At the HISS level, As on O's site in monoclinic HfO2 (P21/c) (on the O site with 3 Hf neighbours at a mean 2.08 Å, net spin 0 μB at charge +1 and 1 μB at charge 0) (remark: it has rearranged away from the named sites; a lower electronic state was found; one charge is never the lowest (negative U); such values missed their lab check) shows a lattice relaxation energy in charge state +1, starting from the relaxed structure of charge state 0 of 1.88 eV, a mean number of phonons emitted (Huang–Rhys factor) on relaxing in charge state +1 from the charge 0 geometry of 52, a 1D effective phonon energy ħΩ, charge +1, +1/0 CCD of 33 meV, a lattice relaxation energy in charge state 0, starting from the relaxed structure of charge state +1 of 1.92 eV, a mean number of phonons emitted (Huang–Rhys factor) on relaxing in charge state 0 from the charge +1 geometry of 79 and a 1D effective phonon energy ħΩ, charge 0, +1/0 CCD of 22 meV.
According to DD-r²SCAN, the point defect B_C in 4H-SiC (P6_3mc) (k configuration on the C sublattice, M(q = 0) = 1 μ_B, M(q = -1) = 0 μ_B) (remark: such values missed their lab check) has a lattice relaxation energy in charge state 0, starting from the relaxed structure of charge state -1 of 0.35 eV, a mean number of phonons emitted (Huang–Rhys factor) on relaxing in charge state 0 from the charge -1 geometry of 5.0, a 1D effective phonon energy ħΩ, charge 0, 0/-1 CCD of 60 meV, a lattice relaxation energy in charge state -1, starting from the relaxed structure of charge state 0 of 0.44 eV, a mean number of phonons emitted (Huang–Rhys factor) on relaxing in charge state -1 from the charge 0 geometry of 5.8 and a 1D effective phonon energy ħΩ, charge -1, 0/-1 CCD of 69 meV.
According to DD-r²SCAN, the point defect C_i in α-Al2O3 (net spin moment: 1 μB for charge -1, 0 μB for charge -2) (remark: such values missed their lab check) has a lattice relaxation energy in charge state -1, starting from the relaxed structure of charge state -2 of 1.78 eV, a mean number of phonons emitted (Huang–Rhys factor) on relaxing in charge state -1 from the charge -2 geometry of 42, a 1D effective phonon energy ħΩ, charge -1, -1/-2 CCD of 36 meV, a lattice relaxation energy in charge state -2, starting from the relaxed structure of charge state -1 of 2.26 eV, a mean number of phonons emitted (Huang–Rhys factor) on relaxing in charge state -2 from the charge -1 geometry of 36 and a 1D effective phonon energy ħΩ, charge -2, -1/-2 CCD of 58 meV.
At the DD-r²SCAN level, the point defect F_O in low quartz (SiO2) (net spin moment: 0 μB for charge +1, 1 μB for charge 0) (remark: one charge is never the lowest (negative U); from an extrapolated curve; such values missed their lab check) shows a lattice relaxation energy in charge state 0, starting from the relaxed structure of charge state +1 of 4.26 eV.
At the HSE06 hybrid DFT level, a Ge_Si-V_N pair in β-Si3N4 (3-coordinate N site, mean N–Si bond length 1.73 Å, spin-only moments 1 μB (charge 0) and 0 μB (charge -1), charge -1 in a higher-lying local minimum) (remark: such values missed their lab check) shows a lattice relaxation energy in charge state 0, starting from the relaxed structure of charge state -1 of 1.06 eV, a mean number of phonons emitted (Huang–Rhys factor) on relaxing in charge state 0 from the charge -1 geometry of 26, a 1D effective phonon energy ħΩ, charge 0, 0/-1 CCD of 35 meV, a lattice relaxation energy in charge state -1, starting from the relaxed structure of charge state 0 of 1.07 eV, a mean number of phonons emitted (Huang–Rhys factor) on relaxing in charge state -1 from the charge 0 geometry of 26 and a 1D effective phonon energy ħΩ, charge -1, 0/-1 CCD of 36 meV.
According to r2SCAN meta-GGA, a Sb_Si-Cl_i pair in Si (net spin moment: 0 μB for charge +2, 1 μB for charge +1) (remark: one charge is never the lowest (negative U); the pair isn't bound at some charges; such values missed their lab check) has a lattice relaxation energy in charge state +2, starting from the relaxed structure of charge state +1 of 0.21 eV, a mean number of phonons emitted (Huang–Rhys factor) on relaxing in charge state +2 from the charge +1 geometry of 8.6, a 1D effective phonon energy ħΩ, charge +2, +2/+1 CCD of 24 meV and a 1D effective phonon energy ħΩ, charge +1, +2/+1 CCD of 15 meV.
According to DD-r²SCAN, Al on Ga's site next to a vacancy of O in InGaZnO4 (P2/m) (with its cations ordered, on the O site with 2 Ga + 2 Zn neighbours at a mean 1.99 Å, net spin 1 μB at charge +1 and 0 μB at charge 0, in a metastable form at charge +1) (remark: one charge is never the lowest (negative U); the pair isn't bound at some charges; such values missed their lab check) has a lattice relaxation energy in charge state +1, starting from the relaxed structure of charge state 0 of 1.37 eV, a mean number of phonons emitted (Huang–Rhys factor) on relaxing in charge state +1 from the charge 0 geometry of 63, a 1D effective phonon energy ħΩ, charge +1, +1/0 CCD of 19 meV, a lattice relaxation energy in charge state 0, starting from the relaxed structure of charge state +1 of 1.16 eV, a mean number of phonons emitted (Huang–Rhys factor) on relaxing in charge state 0 from the charge +1 geometry of 47 and a 1D effective phonon energy ħΩ, charge 0, +1/0 CCD of 21 meV.
According to HSE06 hybrid DFT, Te on O's site in β-Ga2O3 (C2/m) (on the O site with 3 Ga neighbours at a mean 1.91 Å, net spin 1 μB at charge +1 and 0 μB at charge 0) (remark: one charge is never the lowest (negative U); such values missed their lab check) has a lattice relaxation energy in charge state +1, starting from the relaxed structure of charge state 0 of 0.96 eV, a mean number of phonons emitted (Huang–Rhys factor) on relaxing in charge state +1 from the charge 0 geometry of 37, a 1D effective phonon energy ħΩ, charge +1, +1/0 CCD of 20 meV, a lattice relaxation energy in charge state 0, starting from the relaxed structure of charge state +1 of 1.06 eV, a mean number of phonons emitted (Huang–Rhys factor) on relaxing in charge state 0 from the charge +1 geometry of 39 and a 1D effective phonon energy ħΩ, charge 0, +1/0 CCD of 22 meV.